formula  system  theory  nearest-neighbour Nb–Se distance, charge state -1 [Å]  off-centre displacement of the Nb atom at charge -1 [Å]
alpha-germanium monoselenide  Nb-on-Ge substitution (Nb_Ge)  DD-RSH-CAM  2.60  0.83